Calculated properties

| Formula | Symmetry | Case | Method | Remark | Result | measured |
|---|---|---|---|---|---|---|
| SrHN | I4mm | - | DFT (PBEsol) | - | reciprocal of the direction-averaged inverse hole effective mass 0.793 mₑ; VRH shear modulus G 24.84 GPa; isotropic Young's modulus in the Voigt–Reuss–Hill (VRH) scheme 65.72 GPa; c11 132.5 GPa; c12 28.07 GPa | - |
| cubic Cu₄AgTi | F4̄3m, No. 216 | +4.5% shear deformation between [001] and [110] | r²SCAN+SOC | - | near-Fermi-level density of states (DOS, window half-width ≈ 0.2 eV) 0.652 states/eV per atom; ΔE vs. the undeformed cell 6.658 meV per atom; τ 3.525 GPa | - |
| orthorhombic MoWGe₄ | Cmmm, No. 65 | - | LAK | - | near-Fermi-level density of states (DOS, window half-width ≈ 0.2 eV) 0.125 states/eV per atom | - |
| Bi4O7 | P-1 | - | DFT (PBEsol) | doubtful | static dielectric constant 38.2 | - |
| triclinic Ga₂Si₄O₁₁ | P1̄, No. 2 | - | DFT-LDA | - | electron effective mass m* 0.50 mₑ | - |
| hexagonal Fr₆Se₂IBr | P6̄m2, No. 187 | - | r2SCAN meta-GGA | - | minimum optical phonon frequency ω_min at the Γ point (imaginary modes negative) -26.95 cm⁻¹; ε_∞ (isotropic average) 3.149; polarization-averaged long-wavelength refractive index 1.775 | - |
| rhombohedral HfSi₅C₆ | R3, No. 146 | (0001) plane strained biaxially by -3% | DFT (PBEsol) | - | volume per atom 10.7 Å³ per atom | - |
| trigonal PbInScBr₆ | P312, No. 149 | - | PET-OMat-S (machine-learned potential) | without LO-TO splitting | ω_max(Γ) 214 cm⁻¹ | - |
| YCuMnGe2 | I-4m2 | +1.5% uniaxial strain along [110], other dimensions held | MACE-MPA-0 (machine-learned potential) | - | minimum optical phonon frequency ω_min at the Γ point (imaginary modes negative) 90.73 cm⁻¹ | - |
| BeZn3Te4 | P-4m2 | +2.4% biaxial strain in the (100) plane | DD-RSH-CAM+SOC | - | calculated bandgap 2.39 eV | - |
| rhombohedral Au₃In₂As₅ | R3m, No. 160 | - | DFT (PBEsol) | without LO-TO splitting | ω_max(Γ) 208 cm⁻¹ | - |
| zinc-blende BeS | F-43m | +3% biaxial strain in the (001) plane | r2SCAN meta-GGA | - | D_calc 2.278 g cm⁻³; average nearest-neighbor distance ⟨d_NN⟩ 2.136 Å; shortest Be nearest-neighbour distance 2.136 Å; d_max from Be to its first coordination shell 2.136 Å; strain component in the direction normal to (001) -2.440 % | unstrained BeS (ZnS type, F-43m): density 2.36 g/cm³ |